{"formula": "BaSrCd4N4", "sg": "C2/m", "xc": "LDA", "remark": "doubtful: it includes the strain energy of another functional's geometry", "E_mix (ref. SrCd2N2 and BaCd2N2, both P-3m1) [meV/atom]": 10.17}